Computed values

crystal & space group & system & theory & shear modulus [GPa] & Young's modulus [GPa] \\
\hline
N$_6$TiZr$_5$ & #12 & - & GGA-PBEsol & 162 & 405 \\
Al$_2$W$_3$O$_{12}$ (aluminium tungstate) & #60 & - & r²SCAN & 42 & 100 \\
AsSSc & #62 & - & r²SCAN+rVV10 & 64 & 159 \\
Co$_7$HgO$_{48}$Sr$_{16}$Te$_8$ & #2 & - & r²SCAN+U & 55 & 145 \\
Zr4Zn2S & Fd-3m & - & r²SCAN & 50 & 130 \\
Bi$_{14}$Br$_{16}$Pd & #2 & - & r²SCAN+rVV10 & 6 & 17 \\
Co$_4$Ge$_7$Hf$_4$ & #139 & - & r²SCAN & 104 & 261 \\
Zr6C3O2 & C2/m & - & r²SCAN & 117 & 291 \\
InN$_2$Sc$_3$ & #194 & - & r²SCAN & 93 & 226 \\
CHf$_3$In & #221 & spin-restricted & r²SCAN & 83.1 & 211 \\
KP$_2$S$_6$Sb & #4 & - & r²SCAN+rVV10 & 11 & 27 \\
AlTi$_4$ & #74 & - & GGA-PBEsol & 55 & 142 \\
OsB & P-6m2 & - & r²SCAN & 233 & 579 \\
Cd$_2$CuGaTe$_4$ & #121 & - & r²SCAN+rVV10 & 19 & 50 \\
Ag$_2$SnTe$_4$Zn & #82 & - & r²SCAN & 16 & 42 \\
TiAsTe & Immm & - & r²SCAN & 69 & 164 \\
IrOs$_2$ & #63 & - & r²SCAN & 228 & 578 \\
AlF$_3$ (aluminium trifluoride) & #12 & - & r²SCAN & 18 & 47 \\
La$_2$O$_5$Sr$_2$ & #64 & - & r²SCAN & 47 & 124 \\
Ge$_2$KPt & #63 & - & r²SCAN & 25 & 66 \\
Co$_5$FeGa$_4$ & #166 & - & r²SCAN & 96 & 247 \\
ScGe$_2$ (scandium digermanide) & #63 & - & r²SCAN+rVV10 & 63 & 153 \\
Ba$_4$Nb$_9$O$_{18}$Ti & #123 & - & r²SCAN & 117 & 292 \\
Cu$_4$Dy$_4$K$_2$S$_9$ & #12 & - & r²SCAN & 36 & 91 \\